rVV10 run on I (space group Cmcm), substitutional Se impurity (SeI) (site 2 of 2), site fraction 1/32 (remark: doubtful: it relaxed to a cell whose proportions differ from the given one's by over 8%) finished: net spin magnetic moment per cell = 0.897 Bohr magnetons, highest spin moment of any atom = 0.248 Bohr magnetons
vdW-DF-cx run on RbTlI2 (space group R3m), (11-20) surface plane, thickness t = 14.7 Å finished: E_vac − E_CBM = 2.4 eV